With DFT-r2SCAN, we obtain for beta-Ge3N4 [P63/m] (-3% biaxial strain in the (10-10) plane, other dimensions held) an energy relative to the unstrained cell of 34.93 meV/atom and a mean in-plane stress, positive in tension of -16.04 GPa.
Calculations on AgGaSe₂ [P4₂/m, tetragonal] with MACE-MPA-0+D3(BJ) (machine-learned potential) yield an energy of formation of -0.31 eV/atom. Experimentally, AgGaSe2 (I-42d) has a formation enthalpy of -239.4 kJ/mol (298 K, EMF).
Calculations on AlGa₂MoSc₂ [C2/m, monoclinic] with DFT-HSE06 yield a volume of 17.7 Å³/atom.
With r2SCAN+SOC, we obtain for TiZrBi [I4/mmm] a calculated band gap of 0.00 eV.
With DFT-HSE06, we obtain for O₅PbW [Cm, monoclinic] (remark: doubtful: it includes the strain energy of another functional's geometry) an energy of formation of -1.43 eV/atom.
With revTPSS, we obtain for MgCdSSe [P4/mmm] a volume of 20.6 Å³/atom.
Calculations on Ta5Cr [C2/m] with DFT-r2SCAN yield a volume of 17.0 Å³/atom.
With r2SCAN+D4, we obtain for Ag₂La₂O₅ [C2/m, monoclinic] a density of states within about 0.2 eV of the Fermi level of 0.264 states/eV per atom.